DFT results

Crystal & System & Method & Remark & Harmonic wavenumber of the guest with the glass held still (highest mode) [cm-1] & Harmonic wavenumber of the guest with the glass held still (2nd highest mode) [cm-1] & Harmonic wavenumber of the guest with the glass held still (3rd highest mode) [cm-1] & Harmonic wavenumber of the guest with the glass held still (4th highest mode) [cm-1] & Harmonic wavenumber of the guest with the glass held still (5th highest mode) [cm-1] & Harmonic wavenumber of the guest with the glass held still (6th highest mode) [cm-1] \\
\hline
amorphous SiO2 network & one CO molecule, static geometry at the minimum-energy site of one simulation cell, centre 3.2 Å from the closest atom of the guest-free glass, closest contact C···O = 3.10 Å & r2SCAN+rVV10 & a learned potential made the glass & 2180 & 140 & 120 & 80 & 50 & 40 \\
Si27C18O45H54 model of organosilicate glass (SiCOH) with a methyl-to-silicon ratio of 2:3 & one triplet O2 molecule, static geometry at the minimum-energy site of one simulation cell, centre 3.13 Å from the closest atom of the guest-free glass, closest contact O···H = 2.70 Å & r2SCAN+rVV10 & the glass is a bond-switching model; the search can miss sites where the gas takes an electron or reacts & 1640 & 80 & 80 & 60 & 50 & 40 \\